Simulation summary

| formula | case | theory | remark | electron barrier (interface that the polarization points away from) [eV] | electron barrier (interface that the polarization points toward) [eV] | hole barrier (interface that the polarization points away from) [eV] | hole barrier (interface that the polarization points toward) [eV] |
|---|---|---|---|---|---|---|---|
| a shorted capacitor of tetragonal (P4mm) PbZr0.5Ti0.5O3 (001) between Ni-ended NiAl(001) electrodes | 16 cation planes thick, ending in (Zr,Ti)O2 below and PbO above, ordered alloy, CsCl-type NiAl strained to fit the film, abrupt single-domain model, polarized toward the top interface | RPBE on r²SCAN+rVV10 geometries | the same calculation in HSE06 missed its lab check | 1.20 | 0.56 | 1.29 | 1.93 |